Calculated properties

harmonic transition-state theory on optB88-vdW//rev-vdW-DF2 predicts that *C₂H₆ → *C₂H₅ + *H on Mo₅Si₃(110) (Si-terminated) (remark: the same calculation in rev-vdW-DF2 missed its lab check on barriers; the barrier may be too low, as DFT didn't follow the whole path) has a 200 °C forward rate constant, log10(k/s⁻¹) of 0.6, a 300 °C forward rate constant, log10(k/s⁻¹) of 2.3, a 400 °C forward rate constant, log10(k/s⁻¹) of 3.5, a log10(k_rev/s⁻¹) at 300 °C, per site at unit coverages of 1.8 and a log10 of the reactive sticking probability at 300 °C of -8.9. harmonic transition-state theory on rev-vdW-DF2 predicts that the reaction Mo((CH3)3CN)2(N(CH3)2)2* → Mo(CH3C(CH2)(CH3)N)((CH3)3CN)(N(CH3)2)2* + H* on Si-terminated tetragonal MoSi2(112) precovered with 19.4 Mo per nm² (lateral cell area: 1.65 nm²) (remark: this method missed its lab check on clean surfaces' barriers; an adsorbed state may be short-lived; may be too fast, as any rise to the separated fragments isn't counted) has a 200 °C forward rate constant, log10(k/s⁻¹) of 8.4, a 300 °C forward rate constant, log10(k/s⁻¹) of 9.2 and a 400 °C forward rate constant, log10(k/s⁻¹) of 9.9. harmonic transition-state theory on optB88-vdW//rev-vdW-DF2 gives the splitting of H₂* into 2 H* on IrAl(110) terminated by both Al and Ir, with CH₃ precoverage of 8.8 per nm² (lateral cell area: 1.02 nm²) (remark: the same calculation in rev-vdW-DF2 missed its lab check on clean surfaces' barriers; the barrier may be too low, as DFT didn't follow the whole path) a 200 °C forward rate constant, log10(k/s⁻¹) of -5.4, a 300 °C forward rate constant, log10(k/s⁻¹) of -2.8, a 400 °C forward rate constant, log10(k/s⁻¹) of -1.0, a log10(k_rev/s⁻¹) at 300 °C, per site at unit coverages of -3.4 and a common logarithm of the reaction probability per surface collision from the gas phase at 300 °C, layer blocking not included of -14.3. harmonic transition-state theory on RPBE//rev-vdW-DF2 predicts that the reaction Al(N(CH3)2)3* + Ti(CH3)Cl3* → Al(N(CH3)2)3Cl* + Ti(CH3)Cl2* on Al-terminated Al3Ti(110) has a log10 of the forward rate constant in s⁻¹ at 200 °C, per site at unit coverages of -0.9, a log10 of the forward rate constant in s⁻¹ at 300 °C, per site at unit coverages of 1.6, a log10 of the forward rate constant in s⁻¹ at 400 °C, per site at unit coverages of 3.4 and a log10(k_rev/s⁻¹) at 300 °C, per site at unit coverages of 7.6. harmonic transition-state theory on rev-vdW-DF2 gives the reaction Cu(hfac)(vtms)* → Cu(hfac)* + vtms* on Al/Cu-terminated θ-CuAl2(101) (hfac: hexafluoroacetylacetonate, vtms: vinyltrimethylsilane, SiC5H12) (remark: this method missed its lab check on barriers) a 200 °C forward rate constant, log10(k/s⁻¹) of 10.6, a 300 °C forward rate constant, log10(k/s⁻¹) of 11.0, a 400 °C forward rate constant, log10(k/s⁻¹) of 11.4, a log10(k_rev/s⁻¹) at 300 °C, per site at unit coverages of 3.8 and a log10 of the reactive sticking probability at 300 °C of 0.0. harmonic transition-state theory on RPBE//rev-vdW-DF2 gives SiCl₄(a) → SiCl₃(a) + Cl(a) on the Ni(111) facet (remark: the reactant is unbound in this method, so this means little) a 200 °C forward rate constant, log10(k/s⁻¹) of 3.1, a 300 °C forward rate constant, log10(k/s⁻¹) of 4.7 and a 400 °C forward rate constant, log10(k/s⁻¹) of 5.9. harmonic transition-state theory on optB88-vdW//rev-vdW-DF2 predicts that hydrogen transfer from cyclo[CH(CH₃)CH₂CH₂CH₂CH₂]* to the Sc/Si-terminated ScSi(010) surface (forming cyclo[C(CH₃)CH₂CH₂CH₂CH₂]* + H*, axes c < a < b) (remark: the same calculation in rev-vdW-DF2 missed its lab check on barriers) has a 200 °C forward rate constant, log10(k/s⁻¹) of 2.7, a 300 °C forward rate constant, log10(k/s⁻¹) of 4.4, a 400 °C forward rate constant, log10(k/s⁻¹) of 5.6, a log10(k_rev/s⁻¹) at 300 °C, per site at unit coverages of 3.4 and a log10 of the reactive sticking probability at 300 °C of -6.7. harmonic transition-state theory on rev-vdW-DF2 predicts that the conversion of adsorbed CH₃CH₂I to adsorbed CH₂CH₂I plus adsorbed hydrogen on Ru(0001) covered beforehand by 1.3 DMPD per nm² (1.59 nm² cell, dmpd: 2,4-dimethylpentadienyl) (remark: this method missed its lab check on clean surfaces' barriers; the saddle is mainly another motion than the bond's breaking; may be too fast, as any rise to the separated fragments isn't counted; a reactant or product has no intact minimum; further bonds break past the saddle) has a 200 °C forward rate constant, log10(k/s⁻¹) of 11.6, a 300 °C forward rate constant, log10(k/s⁻¹) of 11.9 and a 400 °C forward rate constant, log10(k/s⁻¹) of 12.0. harmonic transition-state theory on r2SCAN+rVV10//rev-vdW-DF2 gives the dissociation of adsorbed CH₂C(CH)CH₂ into adsorbed CH₂CCH and CH₂ on the Al-terminated Ni₂Al₃(10-11) surface (remark: the same calculation in rev-vdW-DF2 missed its lab check on barriers) a 200 °C forward rate constant, log10(k/s⁻¹) of -4.4, a 300 °C forward rate constant, log10(k/s⁻¹) of -1.4, a 400 °C forward rate constant, log10(k/s⁻¹) of 0.8 and a log10(k_rev/s⁻¹) at 300 °C, per site at unit coverages of -3.3. harmonic transition-state theory on RPBE//rev-vdW-DF2 gives Si₃H₈* → SiH₃SiH₂SiH₂* + H* on the Ni-terminated δ-Ni₂Si(100) surface (b < a < c setting) with 5.7 Cl/nm² preadsorbed (lateral cell area: 1.05 nm²) (remark: an adsorbed state may be short-lived; it may split as it lands) a 200 °C forward rate constant, log10(k/s⁻¹) of 2.4, a 300 °C forward rate constant, log10(k/s⁻¹) of 3.9 and a 400 °C forward rate constant, log10(k/s⁻¹) of 5.0. harmonic transition-state theory on r2SCAN+rVV10//rev-vdW-DF2 predicts that the reaction AlCl3* → AlCl2* + Cl* on Al/Ni-terminated NiAl(110) precovered with 1.2 iPr-dad per nm² (1.64 nm² cell, iPr-dad: 1,4-diisopropyl-1,4-diazabutadiene) (remark: the same calculation in rev-vdW-DF2 missed its lab check on clean surfaces' barriers; may be too fast, as any rise to the separated fragments isn't counted) has a 200 °C forward rate constant, log10(k/s⁻¹) of 9.2, a 300 °C forward rate constant, log10(k/s⁻¹) of 9.9, a 400 °C forward rate constant, log10(k/s⁻¹) of 10.4 and a common logarithm of the reaction probability per surface collision from the gas phase at 300 °C, layer blocking not included of 0.0. harmonic transition-state theory on rev-vdW-DF2 gives the elementary step Hf(NH)F₃* + H* → Hf(NH)F₂* + HF* on Hf/N-terminated HfN(100) (remark: this method missed its lab check on barriers; freeing the products takes more than this barrier; a much lower path may exist; no saddle, and the path may rise further; a reactant or product has no intact minimum) a log10 of the forward rate constant in s⁻¹ at 200 °C, per site at unit coverages of -19.7, a log10 of the forward rate constant in s⁻¹ at 300 °C, per site at unit coverages of -13.9 and a log10 of the forward rate constant in s⁻¹ at 400 °C, per site at unit coverages of -9.8.